{"compound": "low-density a-InGaZnO4 (ρ = 5.24 g/cm³)", "system": "O atom (neighbours Zn at 1.89 Å (which has 4 O), Zn at 1.99 Å (4 O), In at 2.08 Å (5 O)), defect-free, quenched sample 6, 1 eV broadening, energy scale calibrated to ZnO's measured peak", "method": "r2SCAN with half a core hole", "remark": "not checked against measurements; a learned potential made the glass", "σ_peak (O K-edge absorption, 1st of 3 peaks) [Mb]": 0.98, "O K-edge XAS peak cross-section (peak 2 of 3) [Mb]": 1.01, "O K-edge XAS peak height (absolute cross section, 3rd of 3 peaks) [Mb]": 0.69}
{"compound": "In2O3 in the amorphous state", "system": "O atom (neighbours In at 2.03 Å (which has 4 O), In at 2.13 Å (6 O), In at 2.15 Å (5 O)), defect-free, quenched sample 7, 1 eV broadening, energy scale calibrated to ZnO's measured peak", "method": "LAK with a full core hole on r2SCAN geometries", "remark": "not checked against measurements; a learned potential made the glass", "σ_peak (O K-edge absorption, 1st of 3 peaks) [Mb]": 0.96, "O K-edge XAS peak cross-section (peak 2 of 3) [Mb]": 0.64, "O K-edge XAS peak height (absolute cross section, 3rd of 3 peaks) [Mb]": 0.39}
{"compound": "amorphous In-Ga-Zn oxide (In:Ga:Zn = 1:3:2)", "system": "O atom (neighbours Zn at 1.89 Å (which has 3 O), Zn at 1.96 Å (4 O), Zn at 2.00 Å (4 O), Zn at 2.10 Å (4 O); 2.46 Å from the defect) at an O vacancy (charge +2; the missing O was bonded to 1 In, 1 Ga and 2 Zn; nearest metals Ga at 1.9 Å, Zn at 2.3 Å, Zn at 2.3 Å, In at 2.8 Å and Zn at 3.4 Å), 1 eV broadening, energy scale calibrated to ZnO's measured peak", "method": "r2SCAN with half a core hole", "remark": "not checked against measurements; a learned potential made the glass", "σ_peak (O K-edge absorption, 1st of 3 peaks) [Mb]": 0.88, "O K-edge XAS peak cross-section (peak 2 of 3) [Mb]": 1.17, "O K-edge XAS peak height (absolute cross section, 3rd of 3 peaks) [Mb]": 0.47}
{"compound": "amorphous gallium-zinc oxide (1:1 Ga:Zn)", "system": "mean spectrum of 8 random O atoms, defect-free, quenched sample 1, 1 eV broadening, energy scale calibrated to ZnO's measured peak", "method": "LAK with a full core hole on r2SCAN geometries", "remark": "not checked against measurements; a learned potential made the glass", "oxygen K-shell absorption cross-section σ at the spectrum's only peak [Mb]": 1.08}
{"compound": "amorphous In-Ga-Zn oxide (In:Ga:Zn = 1:4:1)", "system": "O atom (neighbours Ga at 1.85 Å (which has 5 O), Ga at 1.87 Å (5 O), Ga at 1.99 Å (5 O)), defect-free, quenched sample 5, 1 eV broadening, energy scale calibrated to ZnO's measured peak", "method": "r2SCAN with a full core hole", "remark": "not checked against measurements; a learned potential made the glass", "σ_peak (O K-edge absorption, 1st of 3 peaks) [Mb]": 1.02, "O K-edge XAS peak cross-section (peak 2 of 3) [Mb]": 1.08, "O K-edge XAS peak height (absolute cross section, 3rd of 3 peaks) [Mb]": 0.86}
{"compound": "amorphous In-Ga oxide (In:Ga = 1:2)", "system": "O atom (neighbours Ga at 1.85 Å (which has 5 O), Ga at 1.98 Å (5 O), In at 2.23 Å (6 O)), defect-free, quenched sample 7, 1 eV broadening, energy scale calibrated to ZnO's measured peak", "method": "r2SCAN with a full core hole", "remark": "not checked against measurements; a learned potential made the glass", "σ_peak (O K-edge absorption, 1st of 5 peaks) [Mb]": 0.92, "O K-edge XAS peak cross-section (peak 2 of 5) [Mb]": 0.87, "O K-edge XAS peak height (absolute cross section, 3rd of 5 peaks) [Mb]": 0.65, "oxygen K-edge X-ray absorption cross section at peak 4 of 5 [Mb]": 0.61, "oxygen K-edge X-ray absorption cross section at peak 5 of 5 [Mb]": 0.40}
{"compound": "amorphous indium gallium zinc oxide with an atomic ratio of In:Ga:Zn = 1:2:1", "system": "O atom (neighbours Ga at 1.79 Å (which has 3 O), Ga at 1.87 Å (4 O), Zn at 2.01 Å (4 O); 3.62 Å from the defect) at an O vacancy (charge +2; the missing O was bonded to 1 In, 1 Ga and 1 Zn; nearest metals In at 2.1 Å, Zn at 2.3 Å, Ga at 2.6 Å, Ga at 3.7 Å and Ga at 3.9 Å), 1 eV broadening, energy scale calibrated to ZnO's measured peak", "method": "r2SCAN with a full core hole", "remark": "not checked against measurements; a learned potential made the glass", "σ_peak (O K-edge absorption, 1st of 2 peaks) [Mb]": 1.01, "O K-edge XAS peak cross-section (peak 2 of 2) [Mb]": 0.88}
{"compound": "amorphous indium gallium zinc oxide with an atomic ratio of In:Ga:Zn = 1:3:6", "system": "O atom (neighbours Zn at 1.94 Å (which has 4 O), Zn at 1.96 Å (4 O), Zn at 1.97 Å (4 O), In at 2.36 Å (6 O)), defect-free, quenched sample 8, 1 eV broadening, energy scale calibrated to ZnO's measured peak", "method": "r2SCAN with half a core hole", "remark": "not checked against measurements; a learned potential made the glass", "σ_peak (O K-edge absorption, 1st of 3 peaks) [Mb]": 1.28, "O K-edge XAS peak cross-section (peak 2 of 3) [Mb]": 0.88, "O K-edge XAS peak height (absolute cross section, 3rd of 3 peaks) [Mb]": 0.65}
{"compound": "amorphous In-Zn oxide (In:Zn = 1:1)", "system": "O atom (neighbours Zn at 1.95 Å (which has 4 O), In at 2.07 Å (5 O), In at 2.14 Å (6 O), In at 2.25 Å (5 O); 2.55 Å from the defect) at an O vacancy (charge 0; the missing O was bonded to 3 In and 1 Zn; nearest metals Zn at 1.6 Å, In at 2.0 Å, In at 2.0 Å, In at 2.9 Å and In at 3.1 Å), 1 eV broadening, energy scale calibrated to ZnO's measured peak", "method": "r2SCAN with a full core hole", "remark": "not checked against measurements; a learned potential made the glass", "σ_peak (O K-edge absorption, 1st of 5 peaks) [Mb]": 0.88, "O K-edge XAS peak cross-section (peak 2 of 5) [Mb]": 1.08, "O K-edge XAS peak height (absolute cross section, 3rd of 5 peaks) [Mb]": 0.54, "oxygen K-edge X-ray absorption cross section at peak 4 of 5 [Mb]": 0.49, "oxygen K-edge X-ray absorption cross section at peak 5 of 5 [Mb]": 0.41}
{"compound": "amorphous indium-zinc oxide (1:3 In:Zn)", "system": "O atom (neighbours Zn at 1.92 Å (which has 4 O), Zn at 1.95 Å (4 O), Zn at 2.02 Å (4 O), In at 2.15 Å (6 O)), defect-free, quenched sample 6, 1 eV broadening, energy scale calibrated to ZnO's measured peak", "method": "r2SCAN with a full core hole", "remark": "not checked against measurements; a learned potential made the glass", "σ_peak (O K-edge absorption, 1st of 3 peaks) [Mb]": 0.91, "O K-edge XAS peak cross-section (peak 2 of 3) [Mb]": 0.86, "O K-edge XAS peak height (absolute cross section, 3rd of 3 peaks) [Mb]": 0.45}
{"compound": "amorphous In-Ga oxide (In:Ga = 2:1)", "system": "O atom (neighbours Ga at 1.84 Å (which has 4 O), In at 2.08 Å (5 O), In at 2.19 Å (5 O); 2.13 Å from the defect) at an O vacancy (charge +2; the missing O was bonded to 2 In and 1 Ga; nearest metals Ga at 2.0 Å, In at 2.3 Å, In at 2.6 Å, Ga at 2.9 Å and Ga at 3.7 Å), 1 eV broadening, energy scale calibrated to ZnO's measured peak", "method": "r2SCAN with half a core hole", "remark": "not checked against measurements; a learned potential made the glass", "σ_peak (O K-edge absorption, 1st of 3 peaks) [Mb]": 1.01, "O K-edge XAS peak cross-section (peak 2 of 3) [Mb]": 0.97, "O K-edge XAS peak height (absolute cross section, 3rd of 3 peaks) [Mb]": 0.44}
{"compound": "amorphous In-Zn oxide (In:Zn = 5:1)", "system": "O atom (neighbours Zn at 1.93 Å (which has 4 O), In at 2.05 Å (5 O), In at 2.13 Å (6 O)), defect-free, quenched sample 5, 1 eV broadening, energy scale calibrated to ZnO's measured peak", "method": "r2SCAN with half a core hole", "remark": "not checked against measurements; a learned potential made the glass", "σ_peak (O K-edge absorption, 1st of 3 peaks) [Mb]": 1.09, "O K-edge XAS peak cross-section (peak 2 of 3) [Mb]": 0.93, "O K-edge XAS peak height (absolute cross section, 3rd of 3 peaks) [Mb]": 0.83}
{"compound": "Ga2O3 in the amorphous state", "system": "O atom (neighbours Ga at 1.82 Å (which has 5 O), Ga at 1.92 Å (5 O), Ga at 1.98 Å (5 O); 2.2 Å from the defect) at an O vacancy (charge 0; the missing O was bonded to 3 Ga; nearest metals Ga at 1.4 Å, Ga at 1.5 Å, Ga at 2.8 Å, Ga at 3.2 Å and Ga at 3.3 Å), 1 eV broadening, energy scale calibrated to ZnO's measured peak", "method": "r2SCAN with half a core hole", "remark": "not checked against measurements; a learned potential made the glass", "σ_peak (O K-edge absorption, 1st of 3 peaks) [Mb]": 1.48, "O K-edge XAS peak cross-section (peak 2 of 3) [Mb]": 0.86, "O K-edge XAS peak height (absolute cross section, 3rd of 3 peaks) [Mb]": 0.91}
{"compound": "amorphous indium gallium zinc oxide with an atomic ratio of In:Ga:Zn = 4:1:1", "system": "O atom (of a hydroxyl; neighbours Zn at 2.12 Å (which has 5 O), In at 2.18 Å (5 O), In at 2.34 Å (6 O); H at 0.987 Å; 0.99 Å from the defect) at interstitial H (charge +1; as a hydroxyl; nearest metals In at 2.5 Å, Zn at 2.5 Å, In at 2.6 Å, In at 2.8 Å and In at 3.0 Å), 1 eV broadening, energy scale calibrated to ZnO's measured peak", "method": "LAK with a full core hole on r2SCAN geometries", "remark": "not checked against measurements; a learned potential made the glass", "σ_peak (O K-edge absorption, 1st of 2 peaks) [Mb]": 1.09, "O K-edge XAS peak cross-section (peak 2 of 2) [Mb]": 1.47}
{"compound": "amorphous In-Zn oxide (In:Zn = 1:5)", "system": "O atom (neighbours Zn at 1.98 Å (which has 4 O), Zn at 2.05 Å (4 O), Zn at 2.05 Å (4 O), In at 2.22 Å (5 O); 2.46 Å from the defect) at an O vacancy (charge +2; the missing O was bonded to 1 In and 3 Zn; nearest metals Zn at 2.2 Å, In at 2.3 Å, Zn at 2.3 Å, Zn at 2.5 Å and Zn at 3.3 Å), 1 eV broadening, energy scale calibrated to ZnO's measured peak", "method": "r2SCAN with half a core hole", "remark": "not checked against measurements; a learned potential made the glass", "oxygen K-shell absorption cross-section σ at the spectrum's only peak [Mb]": 1.37}
{"compound": "amorphous Ga-Zn oxide (Ga:Zn = 5:1)", "system": "O atom (neighbours Ga at 1.86 Å (which has 4 O), Ga at 1.89 Å (4 O), Zn at 1.99 Å (4 O); 2.47 Å from the defect) at an O vacancy (charge +2; the missing O was bonded to 2 Ga and 1 Zn; nearest metals Zn at 2.1 Å, Ga at 2.4 Å, Ga at 2.6 Å, Ga at 2.9 Å and Ga at 3.2 Å), 1 eV broadening, energy scale calibrated to ZnO's measured peak", "method": "r2SCAN with half a core hole", "remark": "not checked against measurements; a learned potential made the glass", "σ_peak (O K-edge absorption, 1st of 2 peaks) [Mb]": 1.54, "O K-edge XAS peak cross-section (peak 2 of 2) [Mb]": 0.59}